DFT results

monoclinic InAg3 (C2/m)
functional: r2SCAN
plasma frequency: 8.05 eV
rms Fermi velocity ⟨v_F²⟩^(1/2): 13.1 ×10⁵ m/s
ρλ: 10.3 ×10⁻¹⁶ Ω m²
ωp,min: 7.66 eV
maximum Drude plasma frequency: 8.29 eV
resistivity–mean free path product along the best axis: 9.61 ×10⁻¹⁶ Ω m²

hexagonal AlPdNiZr (P6_3mc)
functional: r2SCAN
plasma frequency: 4.44 eV
rms Fermi velocity ⟨v_F²⟩^(1/2): 4.10 ×10⁵ m/s
ρλ: 11.1 ×10⁻¹⁶ Ω m²
ωp,min: 3.88 eV
maximum Drude plasma frequency: 4.69 eV
resistivity–mean free path product along the best axis: 9.93 ×10⁻¹⁶ Ω m²

tetragonal Sn2Ni9Mn (P4/mmm)
functional: r2SCAN
plasma frequency: 3.28 eV
rms Fermi velocity ⟨v_F²⟩^(1/2): 2.77 ×10⁵ m/s
ρλ: 16.6 ×10⁻¹⁶ Ω m²
ωp,min: 3.06 eV
maximum Drude plasma frequency: 3.39 eV
resistivity–mean free path product along the best axis: 15.7 ×10⁻¹⁶ Ω m²

Mn3Co5 (Cmmm)
functional: r2SCAN
plasma frequency: 4.08 eV
rms Fermi velocity ⟨v_F²⟩^(1/2): 4.22 ×10⁵ m/s
ρλ: 15.1 ×10⁻¹⁶ Ω m²
ωp,min: 4.01 eV
maximum Drude plasma frequency: 4.15 eV
resistivity–mean free path product along the best axis: 14.4 ×10⁻¹⁶ Ω m²

hexagonal Ti6GeTe2 (P-62m)
functional: r2SCAN
plasma frequency: 1.56 eV
rms Fermi velocity ⟨v_F²⟩^(1/2): 1.51 ×10⁵ m/s
ρλ: 34.8 ×10⁻¹⁶ Ω m²
ωp,min: 1.36 eV
maximum Drude plasma frequency: 1.90 eV
resistivity–mean free path product along the best axis: 24.6 ×10⁻¹⁶ Ω m²

rhombohedral SnAu4Mg2Y (R-3m)
functional: r2SCAN
plasma frequency: 5.52 eV
rms Fermi velocity ⟨v_F²⟩^(1/2): 8.38 ×10⁵ m/s
ρλ: 14.0 ×10⁻¹⁶ Ω m²
ωp,min: 5.48 eV
maximum Drude plasma frequency: 5.59 eV
resistivity–mean free path product along the best axis: 13.6 ×10⁻¹⁶ Ω m²

tetragonal Au2PtPd9 (P4/mmm)
functional: r2SCAN
plasma frequency: 5.43 eV
rms Fermi velocity ⟨v_F²⟩^(1/2): 3.65 ×10⁵ m/s
ρλ: 8.31 ×10⁻¹⁶ Ω m²
ωp,min: 5.27 eV
maximum Drude plasma frequency: 5.51 eV
resistivity–mean free path product along the best axis: 7.98 ×10⁻¹⁶ Ω m²

orthorhombic Ga4PdLa (Cmcm)
functional: r2SCAN
plasma frequency: 4.53 eV
rms Fermi velocity ⟨v_F²⟩^(1/2): 7.08 ×10⁵ m/s
ρλ: 18.2 ×10⁻¹⁶ Ω m²
ωp,min: 3.69 eV
maximum Drude plasma frequency: 5.02 eV
resistivity–mean free path product along the best axis: 15.4 ×10⁻¹⁶ Ω m²

trigonal GaPt2Se3 (P-3m1)
functional: r2SCAN+rVV10
plasma frequency: 2.43 eV
rms Fermi velocity ⟨v_F²⟩^(1/2): 4.49 ×10⁵ m/s
ρλ: 42.0 ×10⁻¹⁶ Ω m²
ωp,min: 2.15 eV
maximum Drude plasma frequency: 2.56 eV
resistivity–mean free path product along the best axis: 39.8 ×10⁻¹⁶ Ω m²

tetragonal Pb3TlCa4 (P4/mmm)
functional: r2SCAN
plasma frequency: 5.85 eV
rms Fermi velocity ⟨v_F²⟩^(1/2): 9.76 ×10⁵ m/s
ρλ: 15.0 ×10⁻¹⁶ Ω m²
ωp,min: 3.62 eV
maximum Drude plasma frequency: 6.69 eV
resistivity–mean free path product along the best axis: 11.9 ×10⁻¹⁶ Ω m²

orthorhombic Y5AsSe4 (Immm)
functional: r2SCAN
plasma frequency: 5.44 eV
rms Fermi velocity ⟨v_F²⟩^(1/2): 7.68 ×10⁵ m/s
ρλ: 13.6 ×10⁻¹⁶ Ω m²
ωp,min: 5.17 eV
maximum Drude plasma frequency: 5.91 eV
resistivity–mean free path product along the best axis: 11.9 ×10⁻¹⁶ Ω m²

hexagonal Zn2Ag5Mg2 (P-6m2)
functional: r2SCAN
plasma frequency: 7.79 eV
rms Fermi velocity ⟨v_F²⟩^(1/2): 12.1 ×10⁵ m/s
ρλ: 10.2 ×10⁻¹⁶ Ω m²
ωp,min: 6.95 eV
maximum Drude plasma frequency: 8.18 eV
resistivity–mean free path product along the best axis: 9.42 ×10⁻¹⁶ Ω m²

orthorhombic ordered Mg1.5Zn4.5Cu (Immm)
functional: r2SCAN
plasma frequency: 6.76 eV
rms Fermi velocity ⟨v_F²⟩^(1/2): 10.3 ×10⁵ m/s
ρλ: 11.6 ×10⁻¹⁶ Ω m²
ωp,min: 6.01 eV
maximum Drude plasma frequency: 7.66 eV
resistivity–mean free path product along the best axis: 9.48 ×10⁻¹⁶ Ω m²

orthorhombic Al3Sr4Si (Pmm2)
functional: r2SCAN
plasma frequency: 2.30 eV
rms Fermi velocity ⟨v_F²⟩^(1/2): 3.06 ×10⁵ m/s
ρλ: 31.6 ×10⁻¹⁶ Ω m²
ωp,min: 1.42 eV
maximum Drude plasma frequency: 2.74 eV
resistivity–mean free path product along the best axis: 24.6 ×10⁻¹⁶ Ω m²

tetragonal Ga4ZrY (I-4m2)
functional: r2SCAN
plasma frequency: 3.64 eV
rms Fermi velocity ⟨v_F²⟩^(1/2): 6.37 ×10⁵ m/s
ρλ: 24.3 ×10⁻¹⁶ Ω m²
ωp,min: 2.77 eV
maximum Drude plasma frequency: 4.01 eV
resistivity–mean free path product along the best axis: 20.4 ×10⁻¹⁶ Ω m²

tetragonal Ga2ZnIr4Mg (P4/mmm)
functional: r2SCAN
plasma frequency: 6.59 eV
rms Fermi velocity ⟨v_F²⟩^(1/2): 10.4 ×10⁵ m/s
ρλ: 11.9 ×10⁻¹⁶ Ω m²
ωp,min: 6.16 eV
maximum Drude plasma frequency: 6.79 eV
resistivity–mean free path product along the best axis: 11.2 ×10⁻¹⁶ Ω m²

tetragonal FeHoSi (P4/nmm)
functional: r2SCAN
plasma frequency: 2.77 eV
rms Fermi velocity ⟨v_F²⟩^(1/2): 4.06 ×10⁵ m/s
ρλ: 27.4 ×10⁻¹⁶ Ω m²
ωp,min: 1.77 eV
maximum Drude plasma frequency: 3.15 eV
resistivity–mean free path product along the best axis: 21.5 ×10⁻¹⁶ Ω m²

cubic W5Nb3 (Im-3m)
functional: r2SCAN
plasma frequency: 7.47 eV
rms Fermi velocity ⟨v_F²⟩^(1/2): 8.98 ×10⁵ m/s
ρλ: 8.30 ×10⁻¹⁶ Ω m²

tetragonal Zn5CuPt2 (I4/mmm)
functional: r2SCAN
plasma frequency: 7.73 eV
rms Fermi velocity ⟨v_F²⟩^(1/2): 10.3 ×10⁵ m/s
ρλ: 8.72 ×10⁻¹⁶ Ω m²
ωp,min: 6.97 eV
maximum Drude plasma frequency: 8.09 eV
resistivity–mean free path product along the best axis: 7.99 ×10⁻¹⁶ Ω m²

orthorhombic Ir5RuV2 (Pbam)
functional: r2SCAN
plasma frequency: 4.94 eV
rms Fermi velocity ⟨v_F²⟩^(1/2): 4.71 ×10⁵ m/s
ρλ: 10.4 ×10⁻¹⁶ Ω m²
ωp,min: 4.82 eV
maximum Drude plasma frequency: 5.05 eV
resistivity–mean free path product along the best axis: 10.1 ×10⁻¹⁶ Ω m²

LaNiIr (Imma)
functional: r2SCAN
plasma frequency: 3.46 eV
rms Fermi velocity ⟨v_F²⟩^(1/2): 3.49 ×10⁵ m/s
ρλ: 14.9 ×10⁻¹⁶ Ω m²
ωp,min: 3.02 eV
maximum Drude plasma frequency: 3.68 eV
resistivity–mean free path product along the best axis: 13.3 ×10⁻¹⁶ Ω m²

monoclinic Rh3Mg7 (C2/m)
functional: r2SCAN
plasma frequency: 4.53 eV
rms Fermi velocity ⟨v_F²⟩^(1/2): 5.20 ×10⁵ m/s
ρλ: 14.4 ×10⁻¹⁶ Ω m²
ωp,min: 3.62 eV
maximum Drude plasma frequency: 5.08 eV
resistivity–mean free path product along the best axis: 12.7 ×10⁻¹⁶ Ω m²

tetragonal Ga4Cu3IrLa2 (P-4m2)
functional: r2SCAN
plasma frequency: 3.94 eV
rms Fermi velocity ⟨v_F²⟩^(1/2): 4.37 ×10⁵ m/s
ρλ: 14.9 ×10⁻¹⁶ Ω m²
ωp,min: 2.59 eV
maximum Drude plasma frequency: 4.46 eV
resistivity–mean free path product along the best axis: 11.8 ×10⁻¹⁶ Ω m²

triclinic ReMn3O6 (P1)
functional: r2SCAN+U
plasma frequency: 0.24 eV
rms Fermi velocity ⟨v_F²⟩^(1/2): 0.84 ×10⁵ m/s
ρλ: 735 ×10⁻¹⁶ Ω m²
ωp,min: 0.19 eV
maximum Drude plasma frequency: 0.29 eV
resistivity–mean free path product along the best axis: 540 ×10⁻¹⁶ Ω m²

BaAgIn2Ga (I4mm)
functional: r2SCAN
plasma frequency: 5.19 eV
rms Fermi velocity ⟨v_F²⟩^(1/2): 8.55 ×10⁵ m/s
ρλ: 16.0 ×10⁻¹⁶ Ω m²
ωp,min: 4.57 eV
maximum Drude plasma frequency: 5.48 eV
resistivity–mean free path product along the best axis: 14.2 ×10⁻¹⁶ Ω m²

MgZnAl2 (Pnma)
functional: r2SCAN
plasma frequency: 4.65 eV
rms Fermi velocity ⟨v_F²⟩^(1/2): 6.79 ×10⁵ m/s
ρλ: 17.0 ×10⁻¹⁶ Ω m²
ωp,min: 3.80 eV
maximum Drude plasma frequency: 5.92 eV
resistivity–mean free path product along the best axis: 11.4 ×10⁻¹⁶ Ω m²

Y3Pd3Zn8 (Immm)
functional: r2SCAN
plasma frequency: 4.05 eV
rms Fermi velocity ⟨v_F²⟩^(1/2): 5.17 ×10⁵ m/s
ρλ: 16.5 ×10⁻¹⁶ Ω m²
ωp,min: 3.15 eV
maximum Drude plasma frequency: 5.38 eV
resistivity–mean free path product along the best axis: 9.65 ×10⁻¹⁶ Ω m²

cubic GaRhCoZr (F-43m)
functional: r2SCAN
plasma frequency: 3.16 eV
rms Fermi velocity ⟨v_F²⟩^(1/2): 4.34 ×10⁵ m/s
ρλ: 22.4 ×10⁻¹⁶ Ω m²

D0a Cu3Ti
functional: r2SCAN
plasma frequency: 3.60 eV
rms Fermi velocity ⟨v_F²⟩^(1/2): 3.13 ×10⁵ m/s
ρλ: 12.6 ×10⁻¹⁶ Ω m²
ωp,min: 3.14 eV
maximum Drude plasma frequency: 4.29 eV
resistivity–mean free path product along the best axis: 8.67 ×10⁻¹⁶ Ω m²

orthorhombic W4V3Ti (Pmmm)
functional: r2SCAN
plasma frequency: 6.53 eV
rms Fermi velocity ⟨v_F²⟩^(1/2): 4.86 ×10⁵ m/s
ρλ: 6.21 ×10⁻¹⁶ Ω m²
ωp,min: 5.64 eV
maximum Drude plasma frequency: 7.48 eV
resistivity–mean free path product along the best axis: 4.75 ×10⁻¹⁶ Ω m²

FeO(O2)(SO4) (P-1)
functional: r2SCAN+rVV10
plasma frequency: 0.99 eV
rms Fermi velocity ⟨v_F²⟩^(1/2): 1.14 ×10⁵ m/s
ρλ: 98.3 ×10⁻¹⁶ Ω m²
ωp,min: 0.08 eV
maximum Drude plasma frequency: 1.70 eV
resistivity–mean free path product along the best axis: 35.3 ×10⁻¹⁶ Ω m²

monoclinic RhLa3C4 (C2/m)
functional: r2SCAN
plasma frequency: 2.11 eV
rms Fermi velocity ⟨v_F²⟩^(1/2): 3.76 ×10⁵ m/s
ρλ: 44.2 ×10⁻¹⁶ Ω m²
ωp,min: 1.79 eV
maximum Drude plasma frequency: 2.59 eV
resistivity–mean free path product along the best axis: 30.2 ×10⁻¹⁶ Ω m²